Task: estimate the r2SCAN+D3(BJ) result for AgSbSn [Pmc2_1].
Answer: density of states within about 0.4 eV of the Fermi level 0.384 states/eV per atom

Task: estimate the DFT-PBEsol result for ordered Cd0.2Hg0.8Se0.2Te0.8 [R3m] (+3% biaxial strain in the (11-20) plane).
Answer: volume 34.3 Å³/atom

Task: estimate the DFT-PBEsol result for AlInGaBAs4 [Pm] (remark: without LO-TO splitting).
Answer: top optical phonon 571 cm-1

Q: What does MACE-MPA-0 (machine-learned potential) give for SmLa2O4Br [P4/mmm]?
A: The elastic constant C44 is 2.59 GPa and the Poisson's ratio (Hill average) is 0.346.